Simulation summary

InGaAl4N6 (Cm, no. 8) was studied in PBE (remark: doubtful: it includes the strain energy of another functional's geometry), where its energy of mixing ΔE_mix (reference states: GaAl2N3 and InAl2N3, both in space group Cm) equals 14.57 meV per atom.